DFT results

Task: estimate the HSE06 (relaxed in HSE06) result for fluorine incorporated in place of oxygen in the amorphous InGaZnO₄ network (site-averaged, Fermi level at the conduction band minimum (n-type limit), ½F₂ and ½O₂ references) (remark: a learned potential made the glass; not checked against measurements; some sites trap no further electrons).
Answer: formation energy at charge +1 -0.78 eV

Task: estimate the HSE06 on r²SCAN geometries result for substitutional Cd solute on the Ga site at a coherent (111) twin boundary in gallium(III) antimonide in #216 (rotational twin, defect charge q = -1) (remark: not checked against measurements).
Answer: dopant segregation energy at the site closest to the fault plane, taken from the side of the polar fault with the lower dopant energy, negative values meaning segregation is favored -0.008 eV